a Zr adatom on bare TaC(100) was studied in r2SCAN+rVV10, where its d(ad–C), shortest, most stable site equals 2.06 angstrom, its height above the topmost atom of the clean surface at the most stable adsorption site equals 2.01 angstrom, its Bader charge at the lowest-energy site equals 0.76 e and its magnitude of the adatom's Hirshfeld magnetic moment (spin only) at the lowest-energy site equals 0.89 μB.